Crystal & Case & Functional & Remark & Result \\
\hline
Y interstitial in a-Cu$_{50}$Zr$_{50}$ & geometry-optimized from the largest cavities, site average & r2SCAN & a learned potential made the glass & electrons lost by Y at its resting site (Bader analysis) 1.36 e; V$_{Bader}$(Y) at the energy minimum 16.2 Å³; magnetic moment of Y at rest 0 Bohr magnetons; minimum interatomic distance to Y at its resting site 2.73 Å \\
hexagonal La$_{2}$O$_{3}$ & $\mathrm{Y_{La}}$–$\mathrm{V_{O}}$ complex, charge 0, on the O site with 6 La at 2.73 Å, atom: Y with 6 O at 2.22 to 2.80 Å, part of the defect & r2SCAN & leaves out electrons in basins with no nucleus & ground-state Bader charge of Y 2.03 e \\
Y interstitial in a-Ta$_{2}$O$_{5}$ & charge state +3, averaged over the lowest-energy site in each cell & r2SCAN & a learned potential made the glass & net Bader charge of Y 2.31 e; net magnetic moment (spin) 0.0 Bohr magnetons \\
Y atom inserted into amorphous SiBCN containing 8% H & charge state +1, averaged over cells & r2SCAN & the glass is a bond-switching model & Bader charge of Y at the migration saddle point 2.13 e; total spin moment at the transition state (TS) of the hop 0.0 Bohr magnetons; d$_{min}$(Y–X), X = any atom, migration saddle point 2.15 Å; strain energy of the amorphous host at the migration saddle point 4.61 eV \\
an extra Y atom in phosphosilicate glass with one P to eight Si & charge +1, mean over cells & r2SCAN & the glass is a bond-switching model & Y Bader charge, initial configuration of migration 2.30 e; net magnetic moment (spin) before the hop 0.0 Bohr magnetons; nearest-neighbour distance of Y in the initial state of migration 2.05 Å; E$_{strain}$ of the glass (initial state of migration) 7.68 eV \\